WC predicts that a neutral F interstitial in LiAsF6 [R-3] (32-atom cell) has a M_tot per cell of 1 μ_B and a highest spin moment of any atom of 0.671 μ_B. DFT (PBEsol) predicts that a (110)-oriented tetragonal PtNi₃Al₄ surface [P4/mmm] (8.2-Å-thick slab) has a workfunction of 4.79 eV. r2SCAN meta-GGA predicts that a substitutional N impurity at the C site (next to 2 Hf and 4 Ta) in cubic HfTa₃C₄ [Pm3̄m] (substitution level 1/16) has a unit-cell edge length a of 4.501 angstrom, an average distance from the dopant site to its 6 nearest neighbors of 2.305 angstrom and a relative change in volume per atom of -0.176 %. DFT (PBEsol) predicts that a (101̄0)-oriented trigonal MgNi₂O₃ surface [P3̄m1] (7.7-Å-thick slab) (remark: doubtful) has a magnetic moment per atom of 0.00 μ_B/atom.